formula, space group, system, functional, remark, calculated energy gap [eV], observed
Sr2STe, R-3m, on the lattice of Ba2STe, DD-r2SCANH, -, 3.4, -
SbTe₅, P2/m, +3% biaxial (001) strain at constant perpendicular cell length, HSEsol, -, 0.0, -
NaGaGeSeS3, P1, -, B3LYP, -, 3.7, -
PbCd₂ZnSe₄, Pm, +1.2% (001) biaxial strain, DD-RSH-CAM, -, 1.4, -
CoIn₂, I4/mcm, -, HSE06, doubtful, 0.0, -
BiInO2S, P4mm, -, r2SCAN, -, 2.1, -
ZrMoSe4, P-6m2, -, rVV10, -, 0.0, -
La₂PtCu, Amm2, -, HSE06, -, 0.0, -
Ca₃MgTe₄, Pm3̄m, -, HSE06, -, 0.9, -
Ga2Al3P5, R3m, -, PBEsol, -, 1.4, -
NaCP, Cc, -, HSE06, -, 3.5, -
GeBi₂SeTe₃, R3m, -, r2SCAN+rVV10, -, 0.2, -
Ba₂P₂O₇, C2/m, -, LDA, -, 4.5, -
B2 RhAl, Pm-3m, +1% biaxial strain in the (111) plane, r2SCAN, -, 0.0, -
Sr₄Ag₃AuBi₄, Cm, -, HSE03+SOC, -, 0.0, -
LiCa₄B₃N₆, Im3̄m, -, HSE06, -, 3.3, -
Ge₃O₄, P2₁/c, uniaxial strain ∥ [001]: +1.5%, GLLB-SC, -, 3.9, -
CdHOBr, P6₃mc, -, DD-PBE0, -, 3.7, -
Sc2SSeH2, P-3m1, -, GW (G0W0 from HSE06), -, 2.3, -
AuGaTe₂, P1, +1% (001) biaxial strain, r2SCAN+D3(BJ), -, 0.5, -
GeO2, I41/amd, -, sX-LDA, -, 4.3, "GeO2 (rutile, P42/mnm): band gap = 4.68 eV"
BaCaMgTe3, Cmcm, -3% biaxial strain in the (100) plane, LDA, -, 1.2, -
CdZn₂S₂Se, I4̄m2, at 2 GPa, HSEsol, -, 2.4, -
Mo₂IrRh, P4/mmm, -, PBEsol+SOC, -, 0.0, -